First-principles data

Compound	Space group	System	Functional	Remark	Result
a-InGaZnO (In:Ga:Zn = 1:1:4)	-	In atom (bonded to 5 O at 2.06 to 2.31 Å), defect-free, melt-quenched sample 5	LAK on r2SCAN geometries	such values missed their lab check, which had only other elements; a learned potential made the glass	nuclear quadrupole interaction constant C_Q(¹¹⁵In) -279 MHz
MgO	Fm-3m	Ti_Mg–H_i, charge -1, spin 1, about C3v symmetry, nucleus: Mg with 1 H at 1.79 Å and 6 O at 2.12 to 2.24 Å, 2.84 Å from the atom with the most spin, mean of 3 alike	r2SCAN on HSE06 geometries	the isotropic part lacks core polarization	²⁵Mg isotropic hyperfine coupling constant -0.44 MHz; ²⁵Mg axial hyperfine parameter b (A∥ = a + 2b) -0.32 MHz